DFT results

Calculations on TiSnSe2Te2 (P2/m) with r²SCAN+D3(BJ) yield a density of electronic states g(E) within roughly 0.4 eV on either side of the Fermi level of 0.387 states/eV per atom. Calculations on Ta substituting for Zr in ZrWO4 (I41/amd) (1 in 4) with GAM yield a density of electronic states g(E) within roughly 0.4 eV on either side of the Fermi level of 0.863 states/eV per atom. With r2SCAN, we obtain for Pb substituting for Al (site 1 of 3) in Ca2MgAu3Al4 (C222) (1 in 12) a density of electronic states g(E) within roughly 0.4 eV on either side of the Fermi level of 0.464 states/eV per atom. Calculations on Pt substituting for Ir in SrRu2IrGa4 (R-3m) (1 in 4) with PBEsol yield a density of electronic states g(E) within roughly 0.4 eV on either side of the Fermi level of 0.513 states/eV per atom. Calculations on Pt2In3 (P-3m1) with r2SCAN yield a density of electronic states g(E) within roughly 0.4 eV on either side of the Fermi level of 0.218 states/eV per atom. Calculations on iron incorporated on the cobalt sublattice (Fe_{Co}) in ScRh2CoC (P4/mmm) (1 in 6) with PBEsol yield a density of electronic states g(E) within roughly 0.4 eV on either side of the Fermi level of 0.460 states/eV per atom, a degree of spin polarisation around E_F of -11.10 %, a total spin moment per cell of 0.800 μ_B and a largest on-site spin moment of 0.675 μ_B. Calculations on the neutral zirconium vacancy (V_{Zr}) (13-fold site) in Zr6RhSb2 (P31m) (27-atom cell) with r²SCAN+SOC yield a density of electronic states g(E) within roughly 0.4 eV on either side of the Fermi level of 0.874 states/eV per atom. With r²SCAN+rVV10, we obtain for CrSb3Se4S4 (C2/m) a density of electronic states g(E) within roughly 0.4 eV on either side of the Fermi level of 0.283 states/eV per atom, a degree of spin polarisation around E_F of -3.44 %, a largest on-site spin moment of 2.812 μ_B and a mixing energy relative to CrSb3S8 and CrSb3Se8 in the R-3m structure of 1.450 meV atom⁻¹. Calculations on rutile vanadium dioxide (P4_2/mnm) with LDA+U yield a density of electronic states g(E) within roughly 0.4 eV on either side of the Fermi level of 0.512 states/eV per atom, a degree of spin polarisation around E_F of 100 % and a largest on-site spin moment of 1.139 μ_B. With LDA, we obtain for Sc6P2As3Sb (P-1) a density of electronic states g(E) within roughly 0.4 eV on either side of the Fermi level of 0.175 states/eV per atom. Calculations on YCu4Ga8 (C2/m) with PBEsol yield a density of electronic states g(E) within roughly 0.4 eV on either side of the Fermi level of 0.287 states/eV per atom. With LDA, we obtain for germanium incorporated on the tin sublattice (Ge_{Sn}) in TiV5Sn2 (P-4m2) (1 in 8) a density of electronic states g(E) within roughly 0.4 eV on either side of the Fermi level of 1.420 states/eV per atom. With r2SCAN, we obtain for platinum incorporated on the cobalt sublattice (Pt_{Co}) in Zr2Co3Al (P6_3/mmc) (16.7% Pt) (remark: doubtful: the average over energy may be far from the value at the Fermi level itself, and can even change the other way) a density of electronic states g(E) within roughly 0.4 eV on either side of the Fermi level of 0.844 states/eV per atom. Calculations on neutral antimony on the tin site (Sb_{Sn}) in Pd3AuSn2Sb6 (R-3) (24-atom cell) with vdW-DF-cx yield a density of electronic states g(E) within roughly 0.4 eV on either side of the Fermi level of 0.422 states/eV per atom. With HSE06, we obtain for the neutral phosphorus vacancy (V_{P}) in BaAlP2O8 (P-3m1) (36-atom cell) (remark: doubtful: the average over energy may be far from the value at the Fermi level itself, and can even change the other way) a density of electronic states g(E) within roughly 0.4 eV on either side of the Fermi level of 0.280 states/eV per atom. With r²SCAN+rVV10, we obtain for a copper substitutional (Cu_{Cr}) (12-fold site) in δ-chromium (1 in 32) a density of electronic states g(E) within roughly 0.4 eV on either side of the Fermi level of 0.761 states/eV per atom. Calculations on Mn7P4 (P-6m2) with PBEsol yield a density of electronic states g(E) within roughly 0.4 eV on either side of the Fermi level of 0.831 states/eV per atom, a degree of spin polarisation around E_F of 1.03 % and a largest on-site spin moment of 3.410 μ_B. With SCAN+rVV10, we obtain for NiPdCuSn (F-43m) a density of electronic states g(E) within roughly 0.4 eV on either side of the Fermi level of 0.498 states/eV per atom. Calculations on Fe2CrCSn (P4/mmm) with r2SCAN yield a density of electronic states g(E) within roughly 0.4 eV on either side of the Fermi level of 0.663 states/eV per atom, a degree of spin polarisation around E_F of -24.12 % and a largest on-site spin moment of 2.215 μ_B. Calculations on titanium incorporated on the vanadium sublattice (Ti_{V}) in V2MoMn (Fm-3m) (6.25% Ti) with r²SCAN+SOC yield a density of electronic states g(E) within roughly 0.4 eV on either side of the Fermi level of 0.638 states/eV per atom. Calculations on the neutral nickel vacancy (V_{Ni}) (10-fold site) in Ni8Sn2Sb (Immm) (33-atom cell) with r2SCAN yield a density of electronic states g(E) within roughly 0.4 eV on either side of the Fermi level of 0.764 states/eV per atom. With r²SCAN+rVV10, we obtain for NbW3Se4Te4 (P3m1) (remark: doubtful) a density of electronic states g(E) within roughly 0.4 eV on either side of the Fermi level of 0.244 states/eV per atom. Calculations on magnesium incorporated on the scandium sublattice (Mg_{Sc}) in ScHfSb (P4/nmm) (1 in 8) with BLYP yield a density of electronic states g(E) within roughly 0.4 eV on either side of the Fermi level of 0.759 states/eV per atom. Calculations on PtAuGa2 (P-3m1) with r2SCAN yield a density of electronic states g(E) within roughly 0.4 eV on either side of the Fermi level of 0.338 states/eV per atom. Calculations on Sb substituting for Sn in In7Sn2 (P-31m) (1 in 6) with HSE06 yield a density of electronic states g(E) within roughly 0.4 eV on either side of the Fermi level of 0.438 states/eV per atom. Calculations on YbRu2Ge2 (I4/mmm) with r2SCAN yield a density of electronic states g(E) within roughly 0.4 eV on either side of the Fermi level of 3.004 states/eV per atom. Calculations on zirconium incorporated on the tantalum sublattice (Zr_{Ta}) in TiTaCo2Al4 (P4mm) (1 in 4) with HSE06 yield a density of electronic states g(E) within roughly 0.4 eV on either side of the Fermi level of 0.431 states/eV per atom. Calculations on tin incorporated on the aluminum sublattice (Sn_{Al}) (13-fold site) in IrAl2 (P31m) (1 in 36) with HISS yield a density of electronic states g(E) within roughly 0.4 eV on either side of the Fermi level of 0.167 states/eV per atom. Calculations on CoCuAl2 (Fm-3m) with LDA yield a density of electronic states g(E) within roughly 0.4 eV on either side of the Fermi level of 0.506 states/eV per atom. With r²SCAN+rVV10, we obtain for Sn4O3Se3Te2 (Pm) a density of electronic states g(E) within roughly 0.4 eV on either side of the Fermi level of 0.193 states/eV per atom. With PBEsol, we obtain for a neutral Ni-on-Si antisite (next to 3 Co and 1 Ni) in Hf2CoNiSi2 (R3m) (24-atom cell) a density of electronic states g(E) within roughly 0.4 eV on either side of the Fermi level of 0.830 states/eV per atom, a total spin moment per cell of 0.000 μ_B and a largest on-site spin moment of 0.000 μ_B. With HSE03, we obtain for molybdenum incorporated on the magnesium sublattice (Mo_{Mg}) (11-fold site) in β′-Mg9Si5 (1 in 18) a density of electronic states g(E) within roughly 0.4 eV on either side of the Fermi level of 0.210 states/eV per atom.